Calculated properties

NbSeSH (space group R3m, no. 160), 2 + 2 superlattice by HSE06+D3(BJ) → theoretical band gap 1.92 eV
Mg$_4$NiPdAl$_2$ (space group P$\bar{3}$m1, no. 164), 2 + 2 superlattice by EAM (force field) → volume 19.6 Å³ per atom
Na$_2$SrSeS (space group P$\bar{3}$m1, no. 164), 2 + 2 superlattice by GGA-PBEsol → hole mass (harmonic mean over directions) 0.697 m_e
CdHgSn$_2$Se$_2$ (space group Pccm, no. 49), 1 + 1 superlattice by GGA-PBEsol (remark: doubtful) → refractive index at 589 nm 4.051
CdHgSe$_2$ (space group P$\bar{4}$m2, no. 115), 3 + 3 superlattice by GGA-PBEsol → shear modulus (Hill average) 14.70 GPa, Young's modulus (Hill average) 40.30 GPa, Poisson's ratio (Hill average) 0.370, longitudinal speed of sound in a polycrystal 3.236 km/s, transverse speed of sound in a polycrystal 1.468 km/s, elastic Debye temperature 161.0 K
Ba$_2$Au$_3$Al$_4$As (space group P$\bar{4}$m2, no. 115) by optB88-vdW → theoretical band gap 0.00 eV
Co$_6$Al$_5$Ge (space group Cmmm, no. 65) by AM05 → density of states within about 0.4 eV of the Fermi level 0.579 states/eV per atom, spin polarisation near the Fermi level 13.75 %, largest spin moment on one atom 0.245 μB
Ta3Ti3WIr5 (space group Cmm2), 1 + 1 superlattice by HSE06 → volume 15.4 Å³ per atom
scandium(III) selenide, 2D slab, two layers, turned 180°, Se over a deeper Se by N12-SX → theoretical smallest direct gap 2.861 eV
CrHfCN (space group Pmma, no. 51), 2 + 2 superlattice by PBEsol+DMFT → largest lasting moment of a d shell in the paramagnet 2.562 μB, largest instantaneous moment of a d shell 2.881 μB
Y$_2$Co$_3$Ru$_3$Ni$_4$ (space group P6/mmm, no. 191), 2 + 2 superlattice by GGA-PBEsol → net moment 0.40 μB per atom
CaMgSbH (space group P$\bar{6}$m2, no. 187) by GGA-PBEsol → bulk modulus 48 GPa
MgYCuP$_2$ (space group P3m1, no. 156) by MS-B86bl → energy of formation -0.94 eV per atom
Sn2Ge2SSe3 (space group Pm), 2 + 2 superlattice by rev-vdW-DF2 → hole mass (harmonic mean over directions) 0.314 m_e
Zr$_2$TaBi (space group P4/mmm, no. 123) by RPA@r²SCAN → energy of formation -0.21 eV per atom
Zr$_2$Fe (space group I4/mmm, no. 139) by RPA@PBEsol (remark: doubtful: it includes the strain energy of another functional's geometry) → energy of formation -0.06 eV per atom